r2SCAN+rVV10 shifted to the HSE06 gap predicts that RbK3In2Cl6 (C2/m) has a n(0) of 1.77, an electronic contribution to the dielectric constant of 3.14, a RI at 589 nm of 1.82, an optical birefringence (λ → ∞) of 0.005, an optical anisotropy Δn (589 nm) of 0.003 and an Abbe coefficient of 20.
r2SCAN meta-GGA gives TiCoB (P6̄2m, #189) a Drude plasma frequency of 3.65 eV, a root-mean-square Fermi velocity of 4.38 ×10⁵ m/s, a ρλ of 16.7 ×10⁻¹⁶ Ω m², an ω_p,min of 1.08 eV, an ω_p,max of 6.13 eV and a ρ_0λ along the best axis of 6.05 ×10⁻¹⁶ Ω m².